formula; symmetry; functional; B_0 [GPa]; expt.
Ca₂MgSbBi; Cmc2₁, no. 36; PET-OMAD-S+D3(BJ) (machine-learned potential); 39; -
RbKS; P4₂/mmc, no. 131; DFT (PBEsol); 19; -
La₃NAs₂; Immm, no. 71; HSE06 hybrid DFT; 81; -
rock-salt rubidium iodide; Fm3̄m, no. 225; DFT (PBEsol); 11; bulk modulus 11.07 GPa (rock salt, single crystal, 295 K, adiabatic, ultrasonic pulse)
Ga₄AlP₄As; Imm2, no. 44; MACE-MPA-0 (machine-learned potential); 82; -
Cu4TiTe3S; Cm; PET-OMAD-S (machine-learned potential); 65; -
TiPb₂O₆; P3̄1m, no. 162; SevenNet-0 (machine-learned potential); 128; -
Na₃TaSe₂S₂; Fmm2, no. 42; DFT (PBEsol); 21; -
B₅Al₂P₄As₃; R3m, no. 160; PET-OMAD-S (machine-learned potential); 114; -
TiHfTaGe₆; P2, no. 3; SevenNet-0 (machine-learned potential); 119; -
Si4GeSn3; Pmm2; HSE06 hybrid DFT; 69; -
VPd₂Pt; P4/mmm, no. 123; HSE06 hybrid DFT; 180; -
TiCoPtAl; I-4m2; DFT (PBEsol); 206; -
LiCd₂InTe₃Se; Cm, no. 8; DFT (PBEsol); 34; -
SrCuH3; Cmc21; PET-OMAD-S (machine-learned potential); 45; -
FrLi₃S₂; P3̄m1, no. 164; PET-MAD-S 1.6 (machine-learned potential); 7; -
Sn₆STe₅; P3̄m1, no. 164; MACE-MPA-0 (machine-learned potential); 40; -
RhInSn; Ima2, no. 46; MACE-MPA-0 (machine-learned potential); 90; -
Cd₃SeSTe; C222₁, no. 20; revPBE0; 46; -
ordered Ba₀.₇₅Sr₀.₂₅C₂; C2, no. 5; PET-OMat-S (machine-learned potential); 40; -
LaAsS2; Cm; DFT (PBEsol); 31; -
wurtz-stannite Ag₂CdSiS₄; -; PET-OMat-S (machine-learned potential); 54; -
CaSc₂ZrO₆; R3̄, no. 148; DFT (PBEsol); 108; -
AlPtS₂; R3̄m, no. 166; PET-OMAD-S (machine-learned potential); 94; -